## TaNb$_2$W$_3$C$_5$ (No. 8)
optB88-vdW results
density of states within about 0.4 eV of the Fermi energy: 0.411 states/eV per atom
enthalpy of mixing ΔH$_{mix}$ from the Cm end members Nb$_3$W$_3$C$_5$ and Ta$_3$W$_3$C$_5$: -3.239 meV per atom

## Al (Fm-3m), neutral Al interstitial, 27-atom cell
r2SCAN results
remark: doubtful: the k-mesh, or the interpolation on it, may be too coarse
density of states within about 0.4 eV of the Fermi energy: 0.440 states/eV per atom